Calculated properties

Within rev-vdW-DF2, solid Ti(C4H12AsClN2)(NMe2)Cl3 (C4H12AsClN2 has SMILES CN(C)[As](Cl)N(C)C) (molecular crystal, space group P21/c, 4 formula units per primitive cell) (remark: this method missed its lab check on differences between like compounds; this functional's sublimation energies depend on the pseudopotentials) is found to have a molar sublimation enthalpy Δ_subH_m(298 K) of 126.3 kJ/mol.

Within r²SCAN+rVV10//rev-vdW-DF2, the sublimation 1/3 Sn3(Me)6S3(s) → SnC2H6S(g) (molecular crystal, space group P43212, 4 formula units per primitive cell) (remark: the same calculation in rev-vdW-DF2 missed its lab check on differences between like compounds) is found to have a molar sublimation enthalpy Δ_subH_m(298 K) of 217.7 kJ/mol.

the sublimation 2 VF5(s) → V2F10(g) (chain structure, space group Pnma, 8 formula units per primitive cell) was studied in r²SCAN-D4//rev-vdW-DF2 (remark: the same calculation in rev-vdW-DF2 missed its lab check on differences between like compounds), where its molar sublimation enthalpy Δ_subH_m(298 K) equals 64.5 kJ/mol.

Within rev-vdW-DF2, solid Pd(C8H5F3NO)2 (C8H5F3NO has SMILES [O-]C(=Cc1ccccn1)C(F)(F)F) (molecular crystal, space group P-1, 2 formula units per primitive cell) (remark: this method missed its lab check on differences between like compounds; this functional's sublimation energies depend on the pseudopotentials) is found to have a molar sublimation enthalpy Δ_subH_m(298 K) of 143.5 kJ/mol.